SrO3 (Aea2), (100) surface by r2SCAN+rVV10 → ionization energy 4.32 eV